Calculated properties

According to r²SCAN, the Ti_Mo + O_i defect complex in cubic Mo [Im-3m] (1.94 Å pair in a 108-site cell, 2 host atoms common to both first shells, O–Mo coordination number 3) has a shortest O-Mo distance of 1.94 Å.